First-principles data

Within HSE06@PBE, rhombohedral RbAsF$_6$ (R$\bar{3}$) (at 12 GPa) is found to have a calculated E$_g$^dir of 7.771 eV. Within HSE06@PBE, rhombohedral Ga$_2$CS (R3m) (+2% uniaxial strain along [0001]) is found to have a calculated E$_g$^dir of 1.977 eV. trigonal Al$_8$Te$_4$Se$_3$S (P3m1) (-1.2% biaxial strain in the (0001) plane) was studied in PBE+D3(BJ), where its calculated E$_g$^dir equals 1.282 eV. monoclinic Ca$_5$CdO$_6$ (Cm) (+1.5% uniaxial strain along [100], other dimensions held) was studied in GGA-PBEsol, where its calculated E$_g$^dir equals 2.367 eV.